Simulation summary

Task: estimate the r2SCAN+rVV10 with HSE06 band edges result for a vacancy on the Se sublattice in orthorhombic Sb$_2$Se$_3$ (growth environment most conducive to this defect, lattice site 4c (0.21, 0.25, 0.31)) (remark: further charges may be stable).
Answer: formation energy with Fermi level in mid gap 0.75 eV